Calculated properties

Calculations on Ag1 Sb3 Te4 (I4/mmm) with r²SCAN yield a DOS within ~0.4 eV of EF of 0.447 states/eV per atom.
Calculations on a Ge-for-Al substitution in Al1 Zn3 (I4/mmm) (1 out of 8) with MS0 (remark: doubtful: it includes the strain energy of another functional's geometry) yield a substitutional energy of 0.50 eV.
Calculations on an isolated sheet of ordered Sn0.6Ge0.4Se2 (C2/m) (2L) with r²SCAN+D3(BJ) yield an energy of cleavage of 0.32 J/m².
With r²SCAN+D4, we obtain for the Cd2 Hg3 S1 Te4(010) surface (Cm) (film thickness 6.8 Å) (remark: doubtful: it includes the strain energy of another functional's geometry) a specific surface energy of 0.30 J/m².
With r²SCAN, we obtain for an O-for-N substitution (next to 1 Al, 1 In and 4 Sc) in Al1 In2 N8 Sc5 (C222) (1 out of 16) a unit-cell parameter a of 6.368 Å, a cell parameter along the b axis of 8.958 Å, a lattice constant c of 6.375 Å, an avg. dopant–NN distance (6 neighbors) of 2.316 Å and a relative change in mean atomic volume of 0.061 %.
With GGA-PBEsol, we obtain for In2 Se6 Zn3 (R3) a stiffness matrix element C44 of 17.11 GPa, a Poisson's ratio from the Hill-averaged bulk and shear moduli of 0.286, a vL (polycrystal) of 3.624 km/s, a vt (polycrystal) of 1.984 km/s and a Debye temperature (elastic) of 225.5 K.
With MACE-MPA-0 (machine-learned potential), we obtain for O1 Sc2 Zr1 (Cmmm) a formation energy from the elements of -1.54 eV/atom.
With r²SCAN, we obtain for Hf3Ir3Co3Al2In (Imm2) a Poisson's ratio from the Hill-averaged bulk and shear moduli of 0.301, a vL (polycrystal) of 4.831 km/s, a vt (polycrystal) of 2.576 km/s and a Debye temperature (elastic) of 345.1 K.